Task: estimate the DFT-PBEsol result for a neutral U monovacancy in UIrSn (P-62m) (27-atom supercell).
Answer: mean radial displacement of the defect's first coordination shell (positive outward) -0.013 Å and max. displacement of host atoms 0.293 Å

Q: What does hybrid DFT (HSE06) give for the (110) surface of Sr2Ir (Fm-3m) (12.6 Å film)?
A: The computed band gap is 0.0 eV.

Task: estimate the vdW-DF-C09 result for Ir3Co(100) surface (Imm2) (d_slab = 4.0 Å).
Answer: N(E) within ~0.2 eV of EF 1.859 states/eV per atom, spin polarization near the Fermi level -15.61 % and maximum site-projected spin moment 1.838 μB

Task: estimate the PET-OMat-S (machine-learned potential) result for Fe2Rh6B (Fm-3m).
Answer: E_f -0.1 eV atom⁻¹

Task: estimate the DFT-PBEsol result for a (11-20) slab of PtFeO2 (film thickness ~8 Å, plane indexed on the ordered lattice).
Answer: work function Φ 4.6 eV

Task: estimate the SCAN+rVV10 result for a Si substitutional on In (site 4 of 4) in ordered Sc0.2In0.8N (Cm) (substitution level 1/12) (remark: doubtful: it includes the strain energy of another functional's geometry).
Answer: substitution energy -2.2 eV

Q: What does MGGAC give for InAl4PSb4(100) surface (I-4) (d_slab = 4.8 Å)?
A: The conduction band minimum below the vacuum level is 5.2 eV.

Q: What does PET-MAD-S 1.6 (machine-learned potential) give for Sr2Ag2Ga(100) surface (C2/c) (d_slab = 5.0 Å)?
A: The surface formation energy is 0.6 J/m2.

Task: estimate the PET-OMat-S (machine-learned potential) result for Cr2In4SeS7 (Cm).
Answer: transverse wave speed cT in a polycrystalline solid 2.045 km/s and Debye temperature from elastic wave velocities 241.2 K

Q: What does mBEEF give for Ca2Ni2GaC (Immm)?
A: The N(E) within ~0.4 eV of EF is 0.409 states/eV per atom.

Task: estimate the BLYP result for Sr3Mg2 (P4/mmm).
Answer: computed band gap 0.0 eV

Q: What does PBEsol+DMFT give for Ti3IrCo2 (P-3m1)?
A: The largest screened d-shell local moment in the paramagnetic phase is 0.792 μB, the max. instantaneous d moment is 1.619 μB and the quasi-particle mass in units of the bare band mass is 1.885.